DFT results

Formula & Symmetry & System & Functional & Remark & Result \\
\hline
Zr2Cu2Zn & P4/mbm & neutral Zr vacancy, 30-atom cell & r2SCAN+SOC & - & electronic density of states near the Fermi level (within about 0.4 eV) 0.861 states/eV per atom \\
Mg2CdHgSe4 & Cm & (010) surface, t_film = 4.3 Å & r²SCAN & - & ionization energy 6.23 eV \\
ScRh2NiB & P4/mmm & neutral rhodium monovacancy (V_Rh), 30-atom cell, chemical potentials of the pure elements & HSE06 & doubtful: it includes the strain energy of another functional's geometry & defect formation enthalpy ΔH_f 2.63 eV \\
TiPt & P4/mmm & (110) surface, t_film = 13.8 Å & r²SCAN & - & avg. NN distance r_NN 2.745 angstrom; slab thickness between the outermost nuclei 12.21 angstrom; shortest interatomic distance 2.688 angstrom \\
Ra2TeH2 & I4/mmm & - & HSEsol & - & computed energy gap 2.41 eV \\
In3GeO6 & Cmc2_1 & neutral oxygen monovacancy (V_O) (site 1 of 4), periodic cell with 40 atoms & r²SCAN & - & maximum atomic displacement in the host lattice 0.625 angstrom \\
Ti2Mo2S5Se3 & P3m1 & - & GFN1-xTB (tight binding) & doubtful: it relaxed to a cell whose proportions differ from the given one's by over 8% & electronic density of states near the Fermi level (within about 0.4 eV) 0.496 states/eV per atom \\
SbGaS2Te & Cc & (010) surface, t_film = 13.9 Å & N12 & - & ionization energy 5.03 eV \\
TaMoCo5Pt & P1 & - & r²SCAN & doubtful & E_f -0.10 eV per atom \\
La2MoO6 & I4_1/acd & selenium on the oxygen site (Se_O) (4-fold site), 1-in-24 replacement & r²SCAN & doubtful & substitutional energy 5.04 eV \\
Cd5Se2Te3 & Imm2 & (100) surface, t_film = 9.0 Å & HISS & doubtful: it includes the strain energy of another functional's geometry & surface energy γ 0.28 J/m2 \\
Cd2SiGePAs3 & P1 & - & r²SCAN & - & E_f -0.19 eV per atom \\
Bi4YIn3O12 & P1 & - & PBEsol & - & median optical transition energy 5.802 eV; enthalpy of mixing ΔH_mix from the Pna21 end members BiInO3 and BiYO3 2.687 meV/atom \\
Cu2TiTe3 & - & iodine on the tellurium site (I_Te) (next to 3 Cu and 2 Ti) in a sheet, dopant: I, 16.7% & r2SCAN-L & doubtful & WF 3.96 eV \\
In2GaAl3P6 & C2 & neutral phosphorus monovacancy (V_P) (next to 2 Al and 2 In), periodic cell with 36 atoms & LDA & doubtful: the moment doesn't fit the electron count, so bands are partly filled on this k-mesh & total magnetic moment per cell 0.694 μ_B; maximum local spin moment 0.210 μ_B \\
Sc8Hf2Zr & P-1 & tantalum on the scandium site (Ta_Sc) (next to 2 Hf, 9 Sc and 1 Zr), 1-in-24 replacement & MACE-MPA-0 (machine-learned potential) & - & substitutional energy 0.43 eV \\
MgCuO2 & Cmme & silver on the copper site (Ag_Cu), 1-in-8 replacement & r²SCAN & - & cell parameter a 6.065 angstrom; b 8.312 angstrom; c-axis lattice parameter 3.040 angstrom; average bond length at the dopant site (4 nearest neighbors) 2.196 angstrom; volume change per atom 2.280 % \\
Heusler MnCo2Sn & - & gallium on the cobalt site (Ga_Co), dopant: Ga, 25% & WC & - & electronic density of states near the Fermi level (within about 0.4 eV) 0.545 states/eV per atom; spin polarization near the Fermi level -18.21 %; total magnetic moment per cell 9.965 μ_B; maximum local spin moment 3.301 μ_B \\
Sc3FeC4 & Immm & (010) surface, t_film = 8.6 Å & PBEsol & - & electronic density of states near the Fermi level (within about 0.2 eV) 0.588 states/eV per atom; spin polarization near the Fermi level -12.77 %; maximum local spin moment 0.584 μ_B \\
Ti2PdGe2 & P4/mbm & - & optB88-vdW & doubtful: it includes the strain energy of another functional's geometry & E_f -0.50 eV per atom \\
Sc2NO & R-3m & neutral boron interstitial (B_i), periodic cell with 28 atoms & mBEEF & - & electronic density of states near the Fermi level (within about 0.4 eV) 0.209 states/eV per atom \\
MgZnSiO4 & Cm & neutral silicon monovacancy (V_Si) (site 2 of 2), periodic cell with 28 atoms & r²SCAN & - & mean outward displacement of first-shell atoms from the defect site 0.322 angstrom; maximum atomic displacement in the host lattice 0.660 angstrom \\
Cd3HgZnS5 & R3m & - & HSE06 & - & computed energy gap 1.56 eV \\
CsKI2O6 & Pm & - & SevenNet-0 (machine-learned potential) & - & V/N 20.4 Å3/atom \\
CaP3 & C2/m & (100) surface, t_film = 7.9 Å & PBEsol & - & computed energy gap 0.00 eV \\
HfZr3Ti4N8 & R3m & V substituting for Ti (site 3 of 4), 8.33% V & r²SCAN & - & electronic density of states near the Fermi level (within about 0.4 eV) 0.380 states/eV per atom \\
Sc2PBi & R-3m & (11-20) surface, t_film = 3.8 Å & PBEsol & - & electron affinity 4.11 eV \\
YPdBC & P4/nmm & - & HSE06 & - & computed energy gap 0.00 eV \\
YBr3 & R-3 & - & HSE06+D3(BJ) & - & computed minimum direct band gap 5.258 eV; hole eff. mass (directional harmonic avg.) 1.073 m_e \\
Ti3Ru & P4/mmm & (110) surface, t_film = 4.3 Å & r2SCAN+SOC & - & surface energy γ 2.02 J/m2 \\
Pb7Se2Te5 & P-1 & neutral tellurium monovacancy (V_Te) (site 1 of 3), periodic cell with 28 atoms & PBEsol0 & doubtful & computed maximum gap around the Fermi energy 0.843 eV; computed energy separation between the highest filled and lowest empty states 0.843 eV \\
Sn2S3Te & - & neutral sulfur monovacancy (V_S) (site 1 of 2) in a sheet, periodic cell with 36 atoms & HISS & - & computed maximum gap around the Fermi energy 0.798 eV; computed energy separation between the highest filled and lowest empty states 0.798 eV \\